DFT results

| formula | system | functional | remark | quadrupole coupling C_Q of ⁶⁷Zn [MHz] | field-gradient asymmetry η |
|---|---|---|---|---|---|
| a-GaZnO (Ga:Zn = 1:5) | Zn atom (bonded to 4 O; 3.22 Å from the defect) at an O vacancy (charge 0; the missing O was bonded to 1 Ga and 3 Zn; nearest metals Zn at 1.5 Å, Zn at 1.6 Å, Zn at 1.6 Å, Ga at 2.6 Å and Zn at 3.2 Å) | r2SCAN | such values missed their lab check; a learned potential made the glass | 38.6 | 0.71 |